With r2SCAN with semicore states, we obtain for a Zn atom (bonded to 4 O at 1.97 to 2.04 Å) in amorphous In-Ga-Zn oxide (In:Ga:Zn = 1:2:1) (defect-free, quenched sample 2) (remark: such values missed their lab check; a learned potential made the glass) a ⁶⁷Zn NMR quadrupolar coupling parameter C_Q of 20.2 MHz.
With LAK on r2SCAN geometries, we obtain for a Zn atom (bonded to 4 O; 2.44 Å from the defect) at interstitial H (charge +1; as a hydroxyl; nearest metals Zn at 2.3 Å, Zn at 2.4 Å, Zn at 2.5 Å, Zn at 2.8 Å and Zn at 3.2 Å) in amorphous ternary oxide containing gallium and zinc in a mole ratio of 1 to 1 (remark: such values missed their lab check; a learned potential made the glass) a ⁶⁷Zn NMR quadrupolar coupling parameter C_Q of 27.8 MHz.
With LAK on r2SCAN geometries, we obtain for a Zn atom (bonded to 4 O at 1.90 to 1.99 Å) in amorphous InGaZnO4 of low density (4.75 g/cm³) (defect-free, quenched sample 5) (remark: such values missed their lab check; a learned potential made the glass; the sign means little, as η is near 1) a ⁶⁷Zn NMR quadrupolar coupling parameter C_Q of 18.4 MHz.
With LAK on r2SCAN geometries, we obtain for a Zn atom (bonded to 4 O; 3.12 Å from the defect) at interstitial H (charge -1; as H on metal; nearest metals In at 1.8 Å, Zn at 1.8 Å, In at 3.0 Å, Zn at 3.1 Å and Zn at 3.2 Å) in a-InGaZnO (In:Ga:Zn = 2:1:2) (remark: such values missed their lab check; a learned potential made the glass; usually not the lowest form at this charge) a ⁶⁷Zn NMR quadrupolar coupling parameter C_Q of 25.4 MHz.
With r2SCAN meta-GGA, we obtain for a Zn atom (bonded to 5 O; 3.20 Å from the defect) at an O vacancy (charge 0; the missing O was bonded to 4 Zn; nearest metals Zn at 1.5 Å, Zn at 1.8 Å, Zn at 1.9 Å, Zn at 3.2 Å and Zn at 3.3 Å) in a-InGaZnO (In:Ga:Zn = 1:1:4) (remark: such values missed their lab check; a learned potential made the glass) a ⁶⁷Zn NMR quadrupolar coupling parameter C_Q of -3.7 MHz and an asymmetry ηQ of the quadrupole coupling tensor of 0.45.
Calculations on a Zn atom (bonded to 4 O at 1.88 to 2.02 Å) in a-InGaZnO (In:Ga:Zn = 3:1:2) (melt-quench model no. 5, without defects) with r2SCAN with semicore states (remark: such values missed their lab check; a learned potential made the glass; the sign means little, as η is near 1) yield a ⁶⁷Zn NMR quadrupolar coupling parameter C_Q of -16.0 MHz.
Calculations on a Zn atom (bonded to 4 O; 3.90 Å from the defect) at an O vacancy (charge +2; the missing O was bonded to 3 In; nearest metals In at 1.9 Å, In at 2.1 Å, In at 2.6 Å, Zn at 2.9 Å and Zn at 3.3 Å) in amorphous In-Zn oxide (In:Zn = 1:1) with HSE06 on r2SCAN geometries (remark: such values missed their lab check; a learned potential made the glass) yield a ⁶⁷Zn NMR quadrupolar coupling parameter C_Q of 10.1 MHz.
With LAK on r2SCAN geometries, we obtain for a Zn atom (bonded to 4 O; 3.72 Å from the defect) at interstitial H (charge +1; as a hydroxyl; nearest metals Zn at 2.6 Å, In at 2.6 Å, In at 2.8 Å, Zn at 2.8 Å and Ga at 3.0 Å) in a-InGaZnO (In:Ga:Zn = 1:1:2) (remark: such values missed their lab check; a learned potential made the glass) a ⁶⁷Zn NMR quadrupolar coupling parameter C_Q of 29.1 MHz.